First-principles data

r2SCAN+rVV10 gives a Co atom (in C6H5CoO; bonded to 6 C, and to 3 W of the surface) of reacted CoCp(CO)2 (split into C6H5CoO (on W) and CO (on W)) on adsorbate-free W (110) facet (adsorption density 0.88 nm⁻²) (remark: other products may be lower) a minimum Co–C bond length of 1.95 Å, a longest Co–C bond length of 2.09 Å, a shortest Co–W_surf bond distance of 2.42 Å, a maximum bond length r_max(Co–W_surf) of 3.19 Å and a z − z(top heavy atom of the adsorbate-free surface) of 1.9 Å.

HSE06 + transition-state theory with a kT/h prefactor gives an N vacancy near the interface of Si3N4 on the polar faces of GaN (1.4 Å into the GaN from interface 1, the Ga face, (0001), of GaN against Si3N4, total charge +2, reaction: H in the N vacancy → the vacancy + H on a nearby anion) (remark: one path at one site in one model; not checked against measurements) a log10 of the ZPE-corrected forward rate constant in s⁻¹ at 125 °C of -17.0, a log10 of the ZPE-corrected forward rate constant in s⁻¹ at 400 °C of -4.5, a log10(k_reverse [s⁻¹]) at 125 °C, incl. ZPE of -3.8 and a log10(k_reverse [s⁻¹]) at 400 °C, incl. ZPE of 3.3.

r2SCAN meta-GGA predicts that a Fe interstitial in 4H-CSi (ground-state configuration along the migration path) (remark: a rival form or path lies close; the supercell may bias an open shell's anisotropy; not checked against measurements) has a minimum principal component of the elastic dipole tensor for q = 0 (positive = expansive) of 12.0 eV, a P_2 (q = 0), elastic dipole tensor eigenvalue with P_1 ≤ P_2 ≤ P_3 (positive for expansion) of 14.9 eV and a largest eigenvalue of the defect force-dipole tensor at charge 0 (positive when the defect expands the lattice) of 14.9 eV.

HSE06 hybrid DFT gives interstitial vanadium (V, which isn't a vacancy) in diamond cubic Si (Fd-3m) (charge 0, spin 5/2, about Td symmetry, nucleus: Si with 4 Si at 2.35 to 2.40 Å and 1 V at 2.72 Å, 2.72 Å from the atom with the most spin, mean of 6 alike) (remark: the ground state is unsure; rough, as it's sensitive to the k-mesh; the isotropic part lacks core polarization) an A_iso(²⁹Si) of 6.79 MHz and an anisotropic part b of the silicon-29 hyperfine interaction (where A∥ = a + 2b) of -1.53 MHz.

LAK on r2SCAN geometries predicts that an In atom (neighbours O at 2.04, 2.18, 2.20, 2.24, 2.31 and 2.31 Å; nearest metal Zn at 3.18 Å; 5.31 Å from the defect) at an O vacancy (charge +1; the missing O was bonded to 1 In, 1 Ga and 1 Zn; nearest metals Ga at 1.9 Å, Zn at 2.3 Å, In at 2.6 Å, Zn at 3.0 Å and In at 3.5 Å) in a-In–Ga–Zn–O with cation ratio In:Ga:Zn = 4:2:3 (remark: a learned potential made the glass; it may ionize in a larger cell; this form is never the stable one in HSE06) has a site-projected s spin magnetisation (PAW sphere) of 0.002 electrons, a p component of the local spin magnetization in the PAW sphere of 0.002 electrons and a d-orbital spin population in the atom's PAW sphere of 0.001 electrons.

LAK on r2SCAN geometries predicts that an O atom (bonded to 2 In and 1 Ga; 3.69 Å from the defect) at an O vacancy (charge +2; the missing O was bonded to 2 In and 2 Zn; nearest metals Zn at 2.1 Å, In at 2.4 Å, In at 2.5 Å, Zn at 2.5 Å and In at 3.2 Å) in amorphous In-Ga-Zn oxide (In:Ga:Zn = 3:1:2) (remark: such values missed their lab check; a learned potential made the glass) has a ¹⁷O quadrupole coupling constant (C_Q) of 5.09 MHz.

r2SCAN meta-GGA gives a H–Si defect pair (H_i–Si_As) in ZB AsGa (charge 0, nearly C3v symmetry, local vibrational mode: the 6th highest of 6, shared by the defect's H and Si) a harmonic vibrational wavenumber of 305 cm^-1 and a harmonic frequency with the defect's ²⁸Si replaced by ³⁰Si of 304 cm^-1.

LAK on r2SCAN geometries gives an O atom (bonded to 1 In, 1 Ga and 1 Zn; 3.73 Å from the defect) at interstitial H (charge +1; as a hydroxyl; nearest metals Ga at 2.5 Å, Ga at 2.7 Å, In at 2.8 Å, Ga at 3.3 Å and Ga at 3.9 Å) in amorphous InGaZnO4 with a low mass density of 4.75 g cm⁻³ (remark: such values missed their lab check; a learned potential made the glass; includes a lasting rearrangement of the glass) a ¹⁷O quadrupole coupling constant (C_Q) of 5.16 MHz.